{"formula": "monoclinic ordered Mg0.5Hg0.5Se", "sg": "P2_1/m", "xc": "r2SCAN+rVV10", "VB1–VB2 splitting [eV]": 0.00}
{"formula": "monoclinic C11H11N3", "sg": "C2", "xc": "r2SCAN+rVV10", "VB1–VB2 splitting [eV]": 0.01}
{"formula": "monoclinic Ba2PdUS6", "sg": "C2/m", "xc": "r2SCAN+rVV10", "VB1–VB2 splitting [eV]": 0.00}
{"formula": "monoclinic BaAcBS4", "sg": "P2_1/m", "xc": "DFT (r2SCAN)", "VB1–VB2 splitting [eV]": 0.09}
{"formula": "BaGeF6", "sg": "R-3m", "xc": "DFT (r2SCAN)", "VB1–VB2 splitting [eV]": 0.00}
{"formula": "tetragonal Tl4HgI6", "sg": "P4/mnc", "xc": "r2SCAN+rVV10", "VB1–VB2 splitting [eV]": 0.13}
{"formula": "monoclinic C4H10CaN2O10", "sg": "C2/c", "xc": "r2SCAN+rVV10", "VB1–VB2 splitting [eV]": 0.00}
{"formula": "AgBiIn4S8", "sg": "R3m", "xc": "DFT (r2SCAN)", "VB1–VB2 splitting [eV]": 0.28}